With r²SCAN, we obtain for the fcc Cu(111) / D022 Al3Ta(112) junction (written bottom/top, 15:3 surface unit cells matched, mismatch strain up to 2.4%, each crystal twisted by 11° from the previous one (close-packed rows)) (remark: an idealized interface) an interlayer distance, lower Cu to upper Al3Ta of 2.19 Å, a shortest Cu–Al bond across the interface of lower Cu and upper Al3Ta of 2.37 Å and a shortest Cu–Ta bond across the interface of lower Cu and upper Al3Ta of 2.50 Å.
With r²SCAN, we obtain for the fcc Cu(111) / 4 atomic planes of fcc Ir(111) / fcc Cu(111) junction (listed from the bottom up, matched at 13:12:13 surface cells, strained by up to 2.1%, each crystal's close-packed rows turned from the last one's by 16° then 16°, the two leads aligned) (remark: an idealized interface) an interlayer spacing at the Ir/top Cu interface of 2.15 Å and a separation of the closest Ir–Cu atom pair across the boundary between the Ir and the upper Cu of 2.56 Å.
Calculations on the fcc Ag/fcc Cu (111) interface (written bottom/top, 3:4 surface unit cells matched, mismatch strain up to 0.3%, each crystal twisted by 30° from the previous one (close-packed rows)) with r²SCAN (remark: an idealized interface) yield an interlayer distance between the lower Ag and the upper Cu of 2.35 Å and a shortest Ag–Cu distance across the interface between the lower Ag and upper Cu slabs of 2.51 Å.
Calculations on the C54 TiSi2(001) / 4 atomic planes of hcp Ru(0001) / C54 TiSi2(001) junction (listed from the bottom up, matched at 1:3:1 surface cells, strained by up to 1.4%, close-packed rows parallel, with a the shortest axis and c the longest) with r²SCAN (remark: an idealized interface) yield an interlayer spacing (between the Ru and the upper TiSi2) of 2.06 Å, a minimum interatomic distance d_min(Ru–Si) between Ru and the upper TiSi2 slab of 2.36 Å and a minimum interatomic distance d_min(Ru–Ti) between Ru and the upper TiSi2 slab of 2.58 Å.
With r²SCAN, we obtain for the hcp Ru(0001) / Zr-terminated CrB-type ZrSi(010) junction (written bottom/top, 15:7 surface unit cells matched, mismatch strain up to 2.1%, each crystal twisted by 5° from the previous one (close-packed rows)) (remark: an idealized interface) an interlayer distance, lower Ru to upper ZrSi of 2.30 Å, a shortest Ru–Si bond across the interface of lower Ru and upper ZrSi of 2.45 Å and a shortest Ru–Zr bond across the interface of lower Ru and upper ZrSi of 2.49 Å.
Calculations on the C40 TaSi2(0001) / 7 atomic planes of Ta-terminated rock-salt TaN(111) / C40 TaSi2(0001) junction (stack listed bottom to top, 3:7:3 surface unit cells, maximum strain 0.4%, twist between close-packed rows of successive crystals 17° then 17°) with r²SCAN (remark: an idealized interface) yield a d_interlayer (TaN/top TaSi2) of 2.28 Å, a d_min(N-Si) between the TaN and the top TaSi2 of 3.47 Å, a d_min(N-Ta) between the TaN and the top TaSi2 of 3.75 Å, a d_min(Ta-Si) between the TaN and the top TaSi2 of 2.48 Å and a shortest Ta-Ta distance (between the TaN and the upper TaSi2) of 2.71 Å.
With r²SCAN, we obtain for the Si-terminated fluorite NiSi2(111) / 7 atomic planes of Ti-terminated rock-salt TiN(111) / Si-terminated fluorite NiSi2(111) junction (bottom layer first, near-coincidence cell with 7, 12 and 7 surface unit cells, strain no more than 1.9%, twist angles between neighbouring crystals' close-packed directions θ_1 = 11°, θ_2 = 11°, leads mutually twinned) (remark: an idealized interface) a d_interlayer (TiN/top NiSi2) of 2.11 Å, a d_min(N-Si) between the TiN and the top NiSi2 of 3.27 Å, a d_min(N-Ni) between the TiN and the top NiSi2 of 3.84 Å, a d_min(Ti-Si) between the TiN and the top NiSi2 of 2.39 Å and a d_min(Ti-Ni) between the TiN and the top NiSi2 of 2.93 Å.
With r2SCAN+rVV10, we obtain for the hcp Ru(0001) / one sheet of h-BN / hcp Ru(0001) junction (listed from the bottom up, matched at 13:16:13 surface cells, strained by up to 1.4%, each crystal's close-packed rows turned from the last one's by 14° then 14°, taking the sheet's zigzag rows) (remark: an idealized interface; a layer is distorted or partly rebuilt) an interlayer spacing (between the lower Ru and the h-BN) of 2.65 Å, a shortest Ru-B distance (between the lower Ru and the h-BN) of 2.49 Å and a shortest Ru-N distance (between the lower Ru and the h-BN) of 2.14 Å.
Calculations on the B20 CoSi(001) / 7 atomic planes of N-terminated rock-salt TiN(111) / B20 CoSi(001) junction (stack listed bottom to top, 5:12:5 surface unit cells, maximum strain 2.4%, twist between close-packed rows of successive crystals 7° then 7°) with r²SCAN (remark: an idealized interface) yield a d_interlayer (TiN/top CoSi) of 1.99 Å, a d_min(N-Si) between the TiN and the top CoSi of 1.79 Å, a d_min(N-Co) between the TiN and the top CoSi of 1.86 Å, a d_min(Ti-Si) between the TiN and the top CoSi of 2.75 Å and a d_min(Ti-Co) between the TiN and the top CoSi of 2.69 Å.
Calculations on the bcc Mo(110) / 4 atomic planes of hcp Ti(0001) / hcp Ru(0001) junction (listed from the bottom up, matched at 11:10:12 surface cells, strained by up to 3.6%, each crystal's close-packed rows turned from the last one's by 0° then 28°) with r²SCAN (remark: an idealized interface) yield an interlayer spacing at the bottom Mo/Ti interface of 2.28 Å and a shortest Mo–Ti distance across the interface between the lower Mo and the Ti layer of 2.66 Å.
Calculations on the face-centred cubic Cu(111) contact with a 2-atomic-layer rocksalt-structure TiN(001) interlayer (bottom-to-top order, 5:3:5 commensurate interface supercell (surface cells per layer), max. strain 2.3%, layer-to-layer twist of close-packed rows 14°, then 14°, top and bottom electrodes aligned) with r²SCAN (remark: an idealized interface) yield a spacing between the last plane of the lower Cu and the terminal TiN plane of 2.41 Å, a closest Cu-N approach between the lower Cu and the TiN of 2.17 Å and a closest Cu-Ti approach between the lower Cu and the TiN of 2.61 Å.
Calculations on the hcp Ru(0001) / I4/mmm Al4Ca(100) junction (listed from the bottom up, matched at 29:4 surface cells, strained by up to 2.2%, each crystal's close-packed rows turned from the last one's by 9°) with r²SCAN (remark: an idealized interface) yield an interlayer distance, lower Ru to upper Al4Ca of 2.17 Å, a shortest Ru–Al bond across the interface of lower Ru and upper Al4Ca of 2.41 Å and a shortest Ru–Ca bond across the interface of lower Ru and upper Al4Ca of 2.84 Å.
With r²SCAN, we obtain for the fcc-Ir(111)/C40-VSi2(0001) interface (bottom-up layer order, 3:1 surface-cell ratio, up to 2% applied strain, close-packed rows parallel) (remark: an idealized interface) an interlayer distance, lower Ir to upper VSi2 of 2.10 Å, a shortest Ir–Si bond across the interface of lower Ir and upper VSi2 of 2.34 Å and a shortest Ir–V bond across the interface of lower Ir and upper VSi2 of 2.60 Å.
With r²SCAN, we obtain for the hcp Ru(0001) / 4 atomic planes of fcc Al(111) / hcp Ru(0001) junction (bottom → top, ε_max = 2.8%, close-packed rows ∥) (remark: an idealized interface) an interlayer spacing at the Al/top Ru interface of 2.05 Å and a separation of the closest Al–Ru atom pair across the boundary between the Al and the upper Ru of 2.59 Å.
Calculations on the B20 CoSi(001) / 4 atomic planes of bcc Ta(110) / B20 CoSi(001) junction (listed from the bottom up, matched at 5:12:5 surface cells, strained by up to 3.2%, each crystal's close-packed rows turned from the last one's by 8° then 8°) with r²SCAN (remark: an idealized interface) yield an interlayer spacing (between the lower CoSi and the Ta) of 2.42 Å, a minimum interatomic distance d_min(Si–Ta) from the lower CoSi slab to the Ta layer of 2.45 Å and a minimum interatomic distance d_min(Co–Ta) from the lower CoSi slab to the Ta layer of 2.36 Å.
With r²SCAN, we obtain for the hcp Os(0001) / hcp Ru(0001) junction (listed from the bottom up, strained by up to 0.6%, close-packed rows parallel) (remark: an idealized interface) an interlayer distance between the lower Os and the upper Ru of 2.13 Å and a shortest Os–Ru distance across the interface between the lower Os and upper Ru slabs of 2.65 Å.